First-principles data

- Zr5GaSn3 (space group P6_3/mcm), Hf_Zr defect (8-fold site), substitution level 1/20: PBEsol substitution energy 0.3 eV
- In2GeGa2Te5 (space group Cm), Al substituting for Ga (site 2 of 2), 1 in 6: r2SCAN substitution energy -0.2 eV
- La3AlN (space group R-3m), S_N defect, substitution level 1/7: HSE06 substitution energy -0.5 eV
- NaAlPb2O6 (space group R3), Li_Na defect, substitution level 1/4: SCAN+rVV10 (remark: doubtful: it includes the strain energy of another functional's geometry) substitution energy -0.5 eV
- Y3Se2 (space group P-3m1), Te_Se defect, substitution level 1/14: SevenNet-0 (machine-learned potential) substitution energy 0.9 eV
- Ti8CN3 (space group P-4m2), O_N defect (site 1 of 2), substitution level 1/6: PBEsol substitution energy -1.6 eV
- Pt2Al (space group Pnma), Sn_Pt defect (site 1 of 2), substitution level 1/16: r2SCAN substitution energy 1.3 eV
- C15 LaAl2, Sn_Al defect, substitution level 1/32: r2SCAN substitution energy -0.1 eV
- HfTiAl4 (space group F-43m), Ga substituting for Al, 1 in 32: r2SCAN substitution energy 0.0 eV
- LaIr2GeP (space group Cmme), Si_Ge defect, substitution level 1/6: r2SCAN+rVV10+SOC (remark: doubtful: it includes the strain energy of another functional's geometry) substitution energy -0.5 eV
- Y3Sc5S8 (space group R-3m), In_Sc defect (site 1 of 3), substitution level 1/10: r2SCAN substitution energy 3.0 eV
- tetragonal CaCl2, In_Ca defect, substitution level 1/8: r2SCAN substitution energy 5.3 eV